Relaxed structures from a DFT study of GaMe3 adsorbed on AlN(10-10), with one OH on each top Al and one H on each top N

They can include metastable forms and reference structures, such as a clean host or a free molecule. Learned potentials proposed many of the starting structures, and made any amorphous part.

A slab (Al48C3GaH33N48O12), relaxed in r2SCAN+rVV10 with the first 66 atoms held:
145
Lattice="10.556 0 0 -4.6852 8.7729 0 0 0 34" pbc="T T F"
H 3.759 1.331 5
H 6.495 2.793 5.001
H -1.322 4.256 5
H 1.415 5.717 5.001
H 4.154 7.18 5
H -3.665 8.642 5.001
O 1.744 0.235 5.521
O 4.482 1.697 5.521
O 7.219 3.159 5.521
O -0.599 4.622 5.521
O 2.139 6.083 5.521
O 4.877 7.546 5.521
H 8.129 1.276 6.295
H 0.311 2.738 6.295
H 3.049 4.2 6.295
H 5.787 5.662 6.295
H -2.032 7.125 6.295
H 0.706 8.587 6.295
Al 1.382 0.71 7.15
N 8.305 0.917 7.241
Al 4.12 2.172 7.15
N 0.487 2.38 7.241
Al 6.857 3.634 7.15
N 3.225 3.842 7.241
Al -0.961 5.096 7.15
N 5.963 5.304 7.241
Al 1.777 6.558 7.15
N -1.856 6.766 7.241
Al 4.515 8.021 7.15
N 0.882 8.228 7.241
Al 6.636 0.75 8.088
N 3.014 0.944 8.072
Al -1.182 2.212 8.088
N 5.751 2.406 8.072
Al 1.556 3.675 8.088
N 8.489 3.868 8.072
Al 4.293 5.137 8.088
N 0.671 5.33 8.072
Al -3.525 6.599 8.088
N 3.409 6.792 8.072
Al -0.787 8.061 8.088
N -4.409 8.254 8.072
N 6.924 0.212 9.869
Al 2.738 1.462 9.861
N -0.894 1.675 9.868
Al 5.475 2.924 9.861
N 1.844 3.137 9.868
Al -2.343 4.386 9.861
N 4.582 4.599 9.869
Al 0.395 5.848 9.861
N -3.237 6.061 9.869
Al 3.133 7.31 9.861
N -0.499 7.523 9.869
Al -4.685 8.772 9.861
Al 5.278 0.001 10.768
N 1.645 0.212 10.762
Al 8.015 1.463 10.768
N 4.383 1.675 10.762
Al 0.197 2.925 10.768
N 7.121 3.137 10.762
Al 2.935 4.387 10.768
N -0.697 4.599 10.762
Al 5.673 5.849 10.768
N 2.041 6.061 10.762
Al -2.145 7.311 10.768
N 4.778 7.523 10.762
Al 1.366 0.73 12.553
N 8.296 0.945 12.556
Al 4.106 2.194 12.551
N 0.471 2.404 12.556
Al 6.845 3.657 12.554
N 3.211 3.866 12.552
Al -0.975 5.118 12.553
N 5.954 5.333 12.562
Al 1.763 6.58 12.55
N -1.872 6.79 12.561
Al 4.504 8.043 12.553
N 0.872 8.255 12.554
N 3.014 0.942 13.449
N 5.754 2.404 13.449
Al 4.301 5.117 13.45
N 0.672 5.329 13.449
N 3.409 6.793 13.448
Al -0.775 8.043 13.449
Al 6.65 0.732 13.453
Al -1.172 2.195 13.463
Al 1.565 3.654 13.452
N -2.068 3.872 13.462
Al -3.512 6.578 13.475
N -4.407 8.252 13.46
Al -0.013 0.023 15.24
N 6.929 0.214 15.238
Al 2.725 1.483 15.228
Al 5.465 2.947 15.228
N 1.84 3.134 15.233
Al -2.351 4.403 15.248
N 4.575 4.595 15.226
Al 0.388 5.867 15.229
Al 3.124 7.33 15.229
N -0.493 7.525 15.23
N 9.659 1.677 15.25
N -3.235 6.064 15.288
N 1.66 0.188 16.084
N 4.399 1.649 16.072
N 7.132 3.112 16.084
N -0.678 4.575 16.087
N 2.059 6.033 16.073
N 4.79 7.502 16.081
Al 0.61 8.76 16.14
Al 8.024 1.44 16.176
Al 0.213 2.898 16.17
Al 2.943 4.355 16.16
Al 5.653 5.82 16.171
Al -2.119 7.307 16.166
H 1.464 0.55 17.026
H 4.193 1.995 17.017
H 6.933 3.446 17.034
H -0.85 4.891 17.048
H 1.867 6.367 17.023
H 4.581 7.846 17.027
O 8.172 0.839 17.792
O 0.429 2.319 17.784
O 3.105 3.76 17.779
O 5.696 5.169 17.768
O -1.652 6.917 17.819
O 0.757 8.149 17.761
H -0.781 7.328 18.034
H 1.133 2.714 18.311
H 3.834 4.152 18.276
H 8.796 1.256 18.395
H 1.387 8.541 18.375
H 6.074 5.628 18.525
H 6.268 7.883 18.848
H 7.513 3.964 19.117
H -1.279 4.094 19.244
C -2.228 4.434 19.672
Ga -2.304 6.417 19.755
C 6.505 7.395 19.8
H 5.628 6.811 20.097
H 0.139 6.865 20.492
H -3.954 8.199 20.534
H -0.787 8.374 20.496
H 8.292 4.032 20.689
C -0.834 7.306 20.725
H -0.98 7.213 21.804

A slab (Al48C3GaH33N48O12), relaxed in r2SCAN+rVV10 with the first 66 atoms held:
145
Lattice="10.556 0 0 -4.6852 8.7729 0 0 0 34" pbc="T T F"
H 3.759 1.331 5
H 6.495 2.793 5.001
H -1.322 4.256 5
H 1.415 5.717 5.001
H 4.154 7.18 5
H -3.665 8.642 5.001
O 1.744 0.235 5.521
O 4.482 1.697 5.521
O 7.219 3.159 5.521
O -0.599 4.622 5.521
O 2.139 6.083 5.521
O 4.877 7.546 5.521
H 8.129 1.276 6.295
H 0.311 2.738 6.295
H 3.049 4.2 6.295
H 5.787 5.662 6.295
H -2.032 7.125 6.295
H 0.706 8.587 6.295
Al 1.382 0.71 7.15
N 8.305 0.917 7.241
Al 4.12 2.172 7.15
N 0.487 2.38 7.241
Al 6.857 3.634 7.15
N 3.225 3.842 7.241
Al -0.961 5.096 7.15
N 5.963 5.304 7.241
Al 1.777 6.558 7.15
N -1.856 6.766 7.241
Al 4.515 8.021 7.15
N 0.882 8.228 7.241
Al 6.636 0.75 8.088
N 3.014 0.944 8.072
Al -1.182 2.212 8.088
N 5.751 2.406 8.072
Al 1.556 3.675 8.088
N 8.489 3.868 8.072
Al 4.293 5.137 8.088
N 0.671 5.33 8.072
Al -3.525 6.599 8.088
N 3.409 6.792 8.072
Al -0.787 8.061 8.088
N -4.409 8.254 8.072
N 6.924 0.212 9.869
Al 2.738 1.462 9.861
N -0.894 1.675 9.868
Al 5.475 2.924 9.861
N 1.844 3.137 9.868
Al -2.343 4.386 9.861
N 4.582 4.599 9.869
Al 0.395 5.848 9.861
N -3.237 6.061 9.869
Al 3.133 7.31 9.861
N -0.499 7.523 9.869
Al -4.685 8.772 9.861
Al 5.278 0.001 10.768
N 1.645 0.212 10.762
Al 8.015 1.463 10.768
N 4.383 1.675 10.762
Al 0.197 2.925 10.768
N 7.121 3.137 10.762
Al 2.935 4.387 10.768
N -0.697 4.599 10.762
Al 5.673 5.849 10.768
N 2.041 6.061 10.762
Al -2.145 7.311 10.768
N 4.778 7.523 10.762
Al 1.367 0.729 12.553
N 8.296 0.945 12.557
Al 4.106 2.194 12.551
N 0.471 2.403 12.556
Al 6.845 3.657 12.554
N 3.212 3.866 12.552
Al -0.975 5.117 12.553
N 5.954 5.332 12.562
Al 1.763 6.58 12.55
N -1.872 6.79 12.561
Al 4.504 8.042 12.553
N 0.871 8.255 12.554
N 3.014 0.942 13.449
N 5.754 2.404 13.45
Al 4.301 5.117 13.45
N 0.672 5.328 13.449
N 3.409 6.792 13.448
Al -0.776 8.042 13.449
Al 6.65 0.732 13.453
Al -1.172 2.194 13.463
Al 1.566 3.653 13.452
N -2.067 3.871 13.461
Al -3.512 6.577 13.475
N -4.407 8.251 13.46
Al -0.012 0.022 15.24
N 6.928 0.213 15.238
Al 2.726 1.482 15.229
Al 5.465 2.947 15.229
N 1.841 3.133 15.231
Al -2.351 4.401 15.247
N 4.575 4.595 15.226
Al 0.388 5.866 15.228
Al 3.123 7.33 15.229
N -0.495 7.524 15.231
N 9.659 1.676 15.252
N -3.236 6.062 15.288
N 1.661 0.185 16.086
N 4.399 1.649 16.072
N 7.132 3.111 16.084
N -0.677 4.574 16.084
N 2.059 6.032 16.073
N 4.789 7.503 16.082
Al 0.609 8.759 16.141
Al 8.023 1.439 16.176
Al 0.215 2.898 16.168
Al 2.943 4.355 16.159
Al 5.652 5.821 16.171
Al -2.119 7.303 16.168
H 1.464 0.551 17.027
H 4.194 1.994 17.018
H 6.939 3.444 17.036
H -0.85 4.89 17.044
H 1.867 6.366 17.024
H 4.58 7.847 17.027
O 8.16 0.833 17.791
O 0.443 2.321 17.781
O 3.108 3.761 17.779
O 5.688 5.178 17.771
O -1.658 6.894 17.82
O 0.75 8.148 17.763
H -0.795 7.315 18.043
H 1.149 2.721 18.301
H 3.837 4.156 18.274
H 8.752 1.27 18.412
H 1.387 8.533 18.372
H 6.07 5.631 18.53
H -1.367 3.909 19.019
H 6.31 7.799 19.012
H 7.415 3.857 19.116
C -2.24 4.278 19.568
Ga -2.245 6.259 19.742
C 6.587 7.256 19.924
H 5.721 6.663 20.233
H 0.242 6.592 20.388
H 8.395 3.852 20.573
H -0.64 8.116 20.565
C -0.706 7.034 20.704
H -3.827 8.017 20.696
H -0.805 6.851 21.777

A slab (Al48C3GaH33N48O12), relaxed in r2SCAN+rVV10 with the first 66 atoms held:
145
Lattice="10.556 0 0 -4.6852 8.7729 0 0 0 34" pbc="T T F"
H 3.759 1.331 5
H 6.495 2.793 5.001
H -1.322 4.256 5
H 1.415 5.717 5.001
H 4.154 7.18 5
H -3.665 8.642 5.001
O 1.744 0.235 5.521
O 4.482 1.697 5.521
O 7.219 3.159 5.521
O -0.599 4.622 5.521
O 2.139 6.083 5.521
O 4.877 7.546 5.521
H 8.129 1.276 6.295
H 0.311 2.738 6.295
H 3.049 4.2 6.295
H 5.787 5.662 6.295
H -2.032 7.125 6.295
H 0.706 8.587 6.295
Al 1.382 0.71 7.15
N 8.305 0.917 7.241
Al 4.12 2.172 7.15
N 0.487 2.38 7.241
Al 6.857 3.634 7.15
N 3.225 3.842 7.241
Al -0.961 5.096 7.15
N 5.963 5.304 7.241
Al 1.777 6.558 7.15
N -1.856 6.766 7.241
Al 4.515 8.021 7.15
N 0.882 8.228 7.241
Al 6.636 0.75 8.088
N 3.014 0.944 8.072
Al -1.182 2.212 8.088
N 5.751 2.406 8.072
Al 1.556 3.675 8.088
N 8.489 3.868 8.072
Al 4.293 5.137 8.088
N 0.671 5.33 8.072
Al -3.525 6.599 8.088
N 3.409 6.792 8.072
Al -0.787 8.061 8.088
N -4.409 8.254 8.072
N 6.924 0.212 9.869
Al 2.738 1.462 9.861
N -0.894 1.675 9.868
Al 5.475 2.924 9.861
N 1.844 3.137 9.868
Al -2.343 4.386 9.861
N 4.582 4.599 9.869
Al 0.395 5.848 9.861
N -3.237 6.061 9.869
Al 3.133 7.31 9.861
N -0.499 7.523 9.869
Al -4.685 8.772 9.861
Al 5.278 0.001 10.768
N 1.645 0.212 10.762
Al 8.015 1.463 10.768
N 4.383 1.675 10.762
Al 0.197 2.925 10.768
N 7.121 3.137 10.762
Al 2.935 4.387 10.768
N -0.697 4.599 10.762
Al 5.673 5.849 10.768
N 2.041 6.061 10.762
Al -2.145 7.311 10.768
N 4.778 7.523 10.762
Al 1.366 0.73 12.553
N 8.296 0.945 12.557
Al 4.106 2.194 12.551
N 0.471 2.404 12.556
Al 6.845 3.656 12.554
N 3.212 3.867 12.552
Al -0.976 5.118 12.553
N 5.954 5.332 12.562
Al 1.764 6.581 12.551
N -1.872 6.79 12.561
Al 4.503 8.042 12.553
N 0.871 8.255 12.554
N 3.015 0.943 13.448
N 5.753 2.403 13.449
N 0.672 5.329 13.448
N 3.409 6.793 13.45
Al -0.775 8.043 13.449
Al 6.65 0.731 13.454
Al -1.172 2.194 13.463
Al 1.565 3.654 13.451
N -2.067 3.872 13.461
Al 4.301 5.117 13.451
Al -3.513 6.578 13.474
N 6.148 8.251 13.46
Al 10.541 0.021 15.24
N 6.929 0.212 15.24
Al 2.726 1.486 15.227
Al 5.465 2.946 15.229
N 1.84 3.135 15.232
Al -2.352 4.403 15.246
N 4.575 4.595 15.228
Al 0.389 5.868 15.226
Al 3.126 7.329 15.232
N -0.494 7.525 15.231
N 9.658 1.675 15.251
N -3.234 6.064 15.286
N 1.659 0.192 16.077
N 4.399 1.648 16.073
N 7.135 3.108 16.081
N -0.679 4.579 16.085
N 2.058 6.032 16.073
N 4.794 7.495 16.087
Al 0.609 8.757 16.144
Al 8.024 1.438 16.178
Al 0.212 2.901 16.167
Al 2.942 4.356 16.159
Al 5.66 5.815 16.176
Al -2.123 7.312 16.16
H 1.467 0.539 17.025
H 4.193 1.995 17.019
H 6.919 3.446 17.027
H -0.844 4.893 17.047
H 1.865 6.368 17.023
H 4.592 7.847 17.032
O 8.166 0.836 17.791
O 0.415 2.351 17.791
O 3.105 3.764 17.78
O 5.727 5.116 17.754
O -1.693 6.941 17.828
O 0.753 8.136 17.762
H -0.81 7.32 18.047
H 1.123 2.744 18.313
H 3.841 4.143 18.276
H 8.836 1.19 18.386
H 1.375 8.533 18.38
H 6.204 5.468 18.512
H 0.584 0.052 18.99
H 8.217 4.351 19.072
H 5.462 7.359 19.092
C 6.306 7.89 19.539
Ga -2.556 6.863 19.752
C 7.929 4.883 19.985
H 3.706 0.063 20.314
H 6.958 4.489 20.297
H 5.984 8.182 20.544
H -0.147 7.298 20.587
C -1.104 7.816 20.687
H -1.906 4.596 20.754
H -1.323 7.886 21.755

A slab (Al48C3GaH33N48O12), relaxed in r2SCAN+rVV10 with the first 66 atoms held:
145
Lattice="10.556 0 0 -4.6852 8.7729 0 0 0 34" pbc="T T F"
H 3.759 1.331 5
H 6.495 2.793 5.001
H -1.322 4.256 5
H 1.415 5.717 5.001
H 4.154 7.18 5
H -3.665 8.642 5.001
O 1.744 0.235 5.521
O 4.482 1.697 5.521
O 7.219 3.159 5.521
O -0.599 4.622 5.521
O 2.139 6.083 5.521
O 4.877 7.546 5.521
H 8.129 1.276 6.295
H 0.311 2.738 6.295
H 3.049 4.2 6.295
H 5.787 5.662 6.295
H -2.032 7.125 6.295
H 0.706 8.587 6.295
Al 1.382 0.71 7.15
N 8.305 0.917 7.241
Al 4.12 2.172 7.15
N 0.487 2.38 7.241
Al 6.857 3.634 7.15
N 3.225 3.842 7.241
Al -0.961 5.096 7.15
N 5.963 5.304 7.241
Al 1.777 6.558 7.15
N -1.856 6.766 7.241
Al 4.515 8.021 7.15
N 0.882 8.228 7.241
Al 6.636 0.75 8.088
N 3.014 0.944 8.072
Al -1.182 2.212 8.088
N 5.751 2.406 8.072
Al 1.556 3.675 8.088
N 8.489 3.868 8.072
Al 4.293 5.137 8.088
N 0.671 5.33 8.072
Al -3.525 6.599 8.088
N 3.409 6.792 8.072
Al -0.787 8.061 8.088
N -4.409 8.254 8.072
N 6.924 0.212 9.869
Al 2.738 1.462 9.861
N -0.894 1.675 9.868
Al 5.475 2.924 9.861
N 1.844 3.137 9.868
Al -2.343 4.386 9.861
N 4.582 4.599 9.869
Al 0.395 5.848 9.861
N -3.237 6.061 9.869
Al 3.133 7.31 9.861
N -0.499 7.523 9.869
Al -4.685 8.772 9.861
Al 5.278 0.001 10.768
N 1.645 0.212 10.762
Al 8.015 1.463 10.768
N 4.383 1.675 10.762
Al 0.197 2.925 10.768
N 7.121 3.137 10.762
Al 2.935 4.387 10.768
N -0.697 4.599 10.762
Al 5.673 5.849 10.768
N 2.041 6.061 10.762
Al -2.145 7.311 10.768
N 4.778 7.523 10.762
Al 1.366 0.73 12.553
N 8.296 0.945 12.557
Al 4.106 2.194 12.551
N 0.471 2.404 12.556
Al 6.845 3.656 12.554
N 3.212 3.867 12.552
Al -0.976 5.118 12.553
N 5.953 5.332 12.562
Al 1.764 6.581 12.551
N -1.872 6.791 12.561
Al 4.503 8.042 12.553
N 0.871 8.255 12.554
N 3.014 0.943 13.448
N 5.753 2.404 13.449
N 0.671 5.329 13.448
Al -0.776 8.043 13.449
Al 6.65 0.731 13.455
Al -1.173 2.194 13.463
Al 1.565 3.655 13.451
N -2.067 3.872 13.461
Al 4.302 5.118 13.452
Al -3.514 6.578 13.474
N 3.409 6.793 13.45
N 6.148 8.252 13.459
Al 10.541 0.021 15.239
N 6.928 0.212 15.24
Al 2.726 1.487 15.227
Al 5.465 2.946 15.229
N 1.84 3.137 15.232
Al 8.203 4.403 15.246
N 4.576 4.596 15.229
Al 0.389 5.868 15.226
Al 3.126 7.329 15.233
N -0.495 7.525 15.231
N 9.658 1.676 15.252
N -3.235 6.064 15.285
N 1.658 0.194 16.075
N 4.399 1.648 16.074
N 7.135 3.109 16.081
N -0.68 4.58 16.085
N 2.058 6.032 16.073
N 4.794 7.495 16.087
Al 0.609 8.757 16.144
Al 8.023 1.439 16.178
Al 0.212 2.902 16.166
Al 2.943 4.356 16.16
Al 5.661 5.815 16.177
Al -2.124 7.313 16.16
H 1.468 0.539 17.024
H 4.193 1.995 17.019
H 6.919 3.447 17.027
H -0.845 4.893 17.047
H 1.865 6.369 17.023
H 4.593 7.847 17.032
O 8.16 0.837 17.791
O 0.415 2.357 17.791
O 3.107 3.765 17.78
O 5.735 5.117 17.755
O -1.703 6.945 17.831
O 0.751 8.134 17.762
H -0.818 7.318 18.052
H 1.126 2.748 18.312
H 3.843 4.143 18.277
H 8.832 1.182 18.388
H 1.374 8.531 18.379
H 6.205 5.475 18.514
H 0.513 0.075 18.924
H 5.422 7.365 19.075
H 8.202 4.401 19.157
C 6.258 7.927 19.5
Ga -2.59 6.932 19.75
C 7.901 4.961 20.049
H 3.644 0.171 20.241
H 6.925 4.578 20.361
H 5.936 8.242 20.498
H -0.196 7.431 20.599
C -1.161 7.941 20.66
H -1.945 4.701 20.837
H -1.398 8.059 21.72
